First-principles data

r2SCAN gives a V(Au) (q = 0) center (site 3 of 3) in ordered SrAu2In0.5Ga1.5 (No. 115) (30-atom cell) an average outward displacement of the defect's nearest neighbors of -0.113 angstrom and a largest displacement of a host atom of 0.429 angstrom. PBEsol predicts that a (0 1 0)-oriented Sr2UCu2S5 surface (No. 12) (3.9 Å film) has a largest atomic spin magnetic moment of 1.750 Bohr magnetons. PBEsol predicts that the (010) surface of Ni2CuAl4 (Amm2) (5.5 Å film) (remark: doubtful: the cells may differ in a second way, such as a distortion that only some of them made, so their differences needn't come from the stated change) has a work function Φ of 4.28 eV. HISS+SOC predicts that a (0 1 0)-oriented SrLaCuSe3 surface (No. 11) (10.3 Å film) has a valence band maximum below the vacuum level of 5.81 eV. LDA predicts that Se substituting for S (next to 2 Te and 1 Zr) in a sheet of ZrTeS4 (1 in 48) (remark: doubtful: the cells may differ in a second way, such as a distortion that only some of them made, so their differences needn't come from the stated change) has a theoretical largest gap near EF of 1.263 eV and a theoretical electronic gap between occupied and empty levels of 1.263 eV. LAK gives the (0001) surface of Sc2Te3 (R-3c) (13.2 Å film) a valence band maximum below the vacuum level of 5.76 eV. r2SCAN gives Sc3AlTe6 (R-3) a harmonic mean of the directional hole effective masses of 0.246 m_0, a modulus of rigidity (Hill average) of 26.03 GPa, a VRH Young's modulus of 63.92 GPa, an elastic tensor component C11 of 74.09 GPa, an elastic tensor component C12 of 19.63 GPa and an elastic tensor component C13 of 22.04 GPa. PBEsol gives As substituting for O in delafossite CuInO2 (R-3m) (1 in 14) a net spin magnetization integrated over the cell of 1 Bohr magnetons and a largest atomic spin magnetic moment of 0.100 Bohr magnetons. r2SCAN gives a Ge(Si) (q = 0) center (site 2 of 2) in Pt2Pd4GeSi2 (No. 1) (27-atom cell, from the pure elements) a ΔEf of 0.81 eV. r2SCAN predicts that a (1 0 0)-oriented NbPd surface (No. 12) (13.6 Å film) has an E_surf of 1.94 J/m². vdW-DF3-opt2 gives a (1 0 0)-oriented RbBaBr3 surface (No. 59) (7.3 Å film) an E_vac − E_CBM of 2.11 eV. PBEsol gives a (0 1 0)-oriented CsThS2F surface (No. 11) (8.4 Å film) a valence band maximum below the vacuum level of 4.51 eV. HISS gives a (0 0 1)-oriented Sc5CN4 surface (No. 87) (9.0 Å film) a mean density of states in a window of roughly ±0.2 eV centred on EF of 0.299 states/eV per atom. r²SCAN+D3(BJ) predicts that Ga8TeSe3S4 (Pm) has a theoretical largest gap near EF of 1.427 eV and a theoretical electronic gap between occupied and empty levels of 1.427 eV. MS-PBEl gives a neutral Cu interstitial in FrLiPo (P4/nmm) (24-atom cell, from the pure elements) (remark: doubtful: it includes the strain energy of another functional's geometry) a ΔEf of 3.24 eV. rev-vdW-DF2 gives a neutral H interstitial in Ca2Rh3As (R-3m) (24-atom cell, from the pure elements) (remark: doubtful: it includes the strain energy of another functional's geometry) a ΔEf of -0.12 eV. PBEsol gives scandium arsenate (No. 63) a static dielectric constant ε0 of 12.8. HSE06 gives the (100) surface of Al5PSb4 (I-4) (4.7 Å film) a valence band maximum below the vacuum level of 4.31 eV. r2SCAN gives a Br(Se) center (next to 4 Ca and 1 Sn) in Ca2SnSe4 (No. 55) (1 in 16) an a-axis length of 7.426 angstrom, a unit cell dimension b of 12.07 angstrom, a unit-cell parameter c of 4.134 angstrom, a mean dopant–neighbour distance over the 5 closest atoms of 2.998 angstrom and a relative change in volume per atom of 0.747 %. LDA predicts that a Ta(Zr) center (12-fold site) in Zr6SiSb2 (No. 157) (1 in 18) has a mean density of states in a window of roughly ±0.4 eV centred on EF of 0.743 states/eV per atom. r2SCAN gives a (1 0 0)-oriented ordered Sn0.5Ge0.5Te surface (No. 43) (10.8 Å film) a valence band maximum below the vacuum level of 4.68 eV. r²SCAN+D3(BJ) predicts that a two-dimensional structure of AsSe2 (No. 12) (2 layers) has a me* of 0.23 m_0. BEEF-vdW gives a Sc(Mg) (q = 0) center in MgScCu4 (No. 216) (48-atom cell) a mean density of states in a window of roughly ±0.4 eV centred on EF of 0.566 states/eV per atom. MS-PBEl predicts that Cs2PbCl2Br2 (No. 139) (remark: doubtful: it includes the strain energy of another functional's geometry) has a formation energy from the elements of -1.59 eV per atom.